## Ca$_3$MgS$_4$ in Cmmm, orthorhombic
r²SCAN results
optical absorption threshold at 10 per micron: 4.031 eV
R at 589 nm: 16.05 %
n at 589 nm: 2.337
extinction coefficient κ (λ = 589 nm): 0.000
n at 193 nm: 2.692
extinction coefficient κ (λ = 193 nm): 1.376

## MgAg$_2$GeSe$_4$ in Fmm2, orthorhombic
MS1 results
optical absorption threshold at 10 per micron: 1.883 eV
R at 589 nm: 24.38 %
n at 589 nm: 2.838
extinction coefficient κ (λ = 589 nm): 0.531
n at 193 nm: 2.127
extinction coefficient κ (λ = 193 nm): 1.781

## SiC (carborundum) in P3m1, trigonal, +1% uniaxial strain along [1-100]
EV93 results
optical absorption threshold at 10 per micron: 4.778 eV
R at 589 nm: 21.48 %
n at 589 nm: 2.728
extinction coefficient κ (λ = 589 nm): 0.000
n at 193 nm: 3.994
extinction coefficient κ (λ = 193 nm): 1.658
experiment: unstrained SiC (hexagonal (moissanite), P63mc): refractive index 2.65 (single crystal)

## CH$_6$N$_3$O$_4$Re in P$\bar{1}$, triclinic, at 4 GPa
r²SCAN+D3(BJ) results
optical absorption threshold at 10 per micron: 4.466 eV
R at 589 nm: 11.71 %
n at 589 nm: 2.040
extinction coefficient κ (λ = 589 nm): 0.000
n at 193 nm: 2.065
extinction coefficient κ (λ = 193 nm): 0.580